DFT results

crystal; case; functional; remark; result
surface reaction CH3C(CH2)CH2* → CH2CCH2* + CH3* on η2 CuAl(001) (Al/Cu termination, b < c < a setting); -; rev-vdW-DF2; this method missed its lab check; transition-state energy relative to the adsorbed reactant 1.81 eV
CHCNH2(ads) → CHCNH(ads) + H(ads) on CoSi2(110) with mixed Co/Si termination; -; rev-vdW-DF2; this method missed its lab check; "transition-state energy relative to the adsorbed reactant 1.38 eV; ETS relative to the gas-phase reactant -1.54 eV"
the reaction MoBr4* → MoBr3* + Br* on Si-terminated Mo3Si(110) precovered with 3.7 N(CH3)2 per nm²; 1.35 nm² cell; rev-vdW-DF2; "this method missed its lab check on clean surfaces' barriers; the layer rearranges into a higher form than its reference, and a lower one may exist; the search may have missed a lower arrangement of the layer"; "transition-state energy relative to the adsorbed reactant 0.23 eV; ETS(covered) − ETS(clean), both relative to the gas phase 1.41 eV"
reaction C2* → 2 C* on Al-terminated D023-ZrAl3(110); -; optB88-vdW//rev-vdW-DF2; the same calculation in rev-vdW-DF2 missed its lab check; transition-state energy relative to the adsorbed reactant 1.54 eV